Ba5Sb4O15 in P-3m1 / DFT-r2SCAN / lowest zone-centre optic mode frequency (negative when imaginary) 58.84 cm^-1
TiWAl in I4mm / MS0 / mean atomic volume 15.7 Å3/atom
Zr2ZnN in R-3m / DFT-PBEsol / Debye characteristic temperature from elastic data 387.9 K
Cs2Rb2BeAsP in R3m, under biaxial strain of +1.5% in the (0001) plane / DFT-PBEsol (remark: doubtful) / mean clamped-ion dielectric constant 4.928 / long-wavelength index of refraction (isotropic average) 2.220
BaSr2CaPt in P4/mmm / DFT-HSE06 (remark: doubtful: it includes the strain energy of another functional's geometry) / formation energy from the elements -0.43 eV per atom
Hf2ZnN in R-3m / DFT-HSE06 / lowest zone-centre optic mode frequency (negative when imaginary) 117.6 cm^-1
Cu2NiSiO4 in P2/m, uniaxial strain ∥ [001]: +1.6% / PBE0 / maximum spin magnetic moment on a single atom 1.712 Bohr magnetons / energy relative to the unstrained structure 2.220 meV/atom / uniaxial stress σ (positive in tension) 4.498 GPa
Mo2RhAg in Pmmm / DFT (LDA) / density of states within about 0.2 eV of the Fermi energy 0.807 states/eV per atom / Fermi-surface average of v_F 3.873 10⁵ m/s
Mg6Ga2N in Fm-3m / DFT-PBEsol / density of states within about 0.2 eV of the Fermi energy 0.437 states/eV per atom
TiPd2 in I4/mmm, uniaxial strain ∥ [001]: -1% / DFT-r2SCAN / lowest zone-centre optic mode frequency (negative when imaginary) 139.5 cm^-1
Mo3IrCuAl3 in P3m1 / DFT-PBEsol / lowest zone-centre optic mode frequency (negative when imaginary) 89.26 cm^-1 / phonon contribution to the basal-plane electrical resistivity at 300 K 118.4 μΩ cm / phonon-induced electrical resistivity in the c direction at 300 K 25.09 μΩ cm / EPC constant λ 0.355 / conduction-electron mean free path at 300 K 4.816 nm
Ta3W5 in Im-3m / DFT (LDA) / density of states within about 0.2 eV of the Fermi energy 0.445 states/eV per atom / Voigt–Reuss–Hill shear modulus 117.8 GPa / Young's modulus (Voigt–Reuss–Hill average) 311.3 GPa / second-order elastic constant C11 472.6 GPa / second-order elastic constant C12 200.5 GPa / second-order elastic constant C44 106.9 GPa
HfTiCu in P4/mmm / DFT-PBEsol / mean atomic volume 16.5 Å3/atom
In3Se2SF3 in R32 / DFT-PBEsol / formation energy from the elements -1.24 eV per atom
Ca2Sn3O8 in C2/m, at 15 GPa / DFT-PBEsol / low-frequency dielectric constant 8.5
SbSeO in I4/mmm / DFT-r2SCAN (remark: doubtful: the gap is so narrow that the bands may be crossed or inverted) / theoretical electronic band gap 0.14 eV